Calculated properties

Q: What does ωB97M-V//ωB97X-D3(BJ) give for the breakup of the free negative ion Al(PH₃)⁻ into PH₃ and a singly charged aluminum anion (remark: not checked against measurements)?
A: The energy change on dissociation at 0 K is 0.24 eV.

Q: What does ωB97M-V//ωB97X-D3(BJ) give for the gas-phase dissociation MoMeF5⁺ (rearranged) → MoF5⁺ + CH3 (remark: not checked against measurements)?
A: The energy change on dissociation at 0 K is 2.85 eV.

Q: What does ωB97M-V//ωB97X-D3(BJ) give for the gas-phase dissociation NiCp(OH)⁺ → Ni(OH) + Cp⁺ (remark: not checked against measurements; spin-contaminated)?
A: The energy change on dissociation at 0 K is 3.54 eV.

Q: What does ωB97M-V//ωB97X-D3(BJ) give for the gas-phase dissociation AlBr3(NHMe2)⁺ → AlBr3 + HNMe2⁺ (remark: not checked against measurements)?
A: The energy change on dissociation at 0 K is 0.70 eV.

Q: What does ωB97M-V//ωB97X-D3(BJ) give for the gas-phase dissociation Cu(acac)(CO)⁺ → Cu(CO) + acac⁺ (rearranged) (acac: acetylacetonato) (remark: not checked against measurements)?
A: The energy change on dissociation at 0 K is 4.91 eV.

Q: What does ωB97M-V//ωB97X-D3(BJ) give for the gas-phase dissociation SnH⁻ → Sn + H⁻ (remark: not checked against measurements; an atom's spin-orbit lowering may be too small)?
A: The energy change on dissociation at 0 K is 2.87 eV.

Task: estimate the ωB97M-V//ωB97X-D3(BJ) result for the Co(CO)⁻ + SiH₃ dissociation channel of gas-phase Co(SiH₃)(CO)⁻ (remark: not checked against measurements; unsure, as CCSD(T) disagrees; spin-contaminated).
Answer: energy change on dissociation at 0 K 3.57 eV

Task: estimate the ωB97M-V//ωB97X-D3(BJ) result for the gas-phase dissociation Mo(allyl)2⁺ → Mo(allyl) + allyl⁺ (remark: not checked against measurements).
Answer: energy change on dissociation at 0 K 5.00 eV